GaAl3N3As in P3m1 was studied in r2SCAN (remark: doubtful: the k-mesh, or the interpolation on it, may be too coarse; without LO-TO splitting), where its highest phonon wavenumber at q = 0 (without LO–TO splitting) equals 724 cm⁻¹.

Within HSE06, HfPd5 in P2/m is found to have a calculated band gap E_g of 0.00 eV.

Within SOGGA, Y2NiAg in Amm2 is found to have an average volume per atom of 21.4 A^3/atom.

Within r²SCAN+rVV10, Cs2MnF5 in P4/mmm, no. 123 is found to have a highest spin moment of any atom of 3.407 μ_B.

Within r2SCAN, Ca6SnS8 in Fm-3m, no. 225 is found to have a calculated band gap E_g of 1.55 eV.

Within r2SCAN, Y4AgZn in P4/mmm is found to have an enthalpy of formation of -0.22 eV atom⁻¹.

LuClI2 in P2_1/m, no. 11 was studied in HSE06+D3(BJ), where its average volume per atom equals 32.2 A^3/atom.

Within r2SCAN, Rb2PdF5 in P4/mmm, no. 123 ((100)-plane biaxial strain: -2.4%) is found to have a cell parameter along the c axis of 4.119 Å, a crystallographic density D_x of 4.153 g/cm³, a mean nearest-neighbour (NN) spacing of 2.225 Å, a shortest bond length from Rb to its first coordination sphere of 2.948 Å, a longest center-to-vertex distance in the Rb coordination polyhedron of 3.062 Å and a strain perpendicular to the (100) plane of 1.281 %.

Within DD-r²SCANH, ScInN2 in I4_1/amd, no. 141 is found to have a calculated band gap E_g of 2.50 eV.

Within optB88-vdW, Pt2Co3 in R-3m is found to have a magnetization M of 1.15 Bohr magnetons per atom.

In3P2As in P-3m1, no. 164 (under uniaxial strain of +0.5% in the [0001] direction) was studied in PBEsol, where its c-axis resistivity scaling figure of merit (ρ_0λ) equals 10.49 10⁻¹⁶ Ω m², its ΔE vs. the undeformed cell equals 0.157 meV per atom and its uniaxial stress (tension positive) equals 0.362 GPa.

Within PBEsol, ScPt2Zn3 in P6/mmm, no. 191 is found to have an average volume per atom of 15.9 A^3/atom.

Within HSE06, Fr2AgGaF6 in Fm-3m (+0.75% biaxial strain in the (111) plane) is found to have an average volume per atom of 18.4 A^3/atom.

Rb2LiIrI6 in P-3m1, no. 164 (at 2 GPa) was studied in HSE06, where its average volume per atom equals 34.5 A^3/atom.

Within HSE06, Cd3HgSb4As2P2 in Cm, no. 8 is found to have an enthalpy of formation of 0.15 eV atom⁻¹.

Within HSE06, YFO in R-3c, no. 167 is found to have a highest spin moment of any atom of 4.187 μ_B.